According to a mean-field microkinetic model on r²SCAN+rVV10//rev-vdW-DF2 (worse than guessing on published processes), thermal ALD of Rh on Rh(100) from Rh(CH2CHCHCH2)Cp, then HCOOH (doses: 10 Pa for 2 s then 100 Pa for 10 s, with 5 s purges) (remark: this model missed its lab check; the precursor already loosens a ligand as it lands; the model has no sink for the precursor's carbon, so any that stays limits growth; saturation is unsure, as dense layers rebuild the surface; no growth of Rh, with solid C favoured; that may be false, as this functional puts deposition too far uphill) has a net growth per cycle (GPC) of Rh at 100 °C of 0.048 atoms/nm².